Simulation summary

Calculations on Ag on Zn's site next to N on O's site in wurtzite ZnO (P63mc) (charge +1, spin 1/2, about Cs symmetry, nucleus: Zn with 4 O at 1.92 to 2.10 Å, 2.83 Å from the atom with the most spin, mean of 2 alike) with r2SCAN on HSE06 geometries (remark: this charge is never the stable one; the ground state is unsure; the isotropic part lacks core polarization) yield a ⁶⁷Zn isotropic hyperfine interaction A_iso of 12.5 MHz and an axial hyperfine parameter b(⁶⁷Zn) (where A∥ = a + 2b) of 2.18 MHz.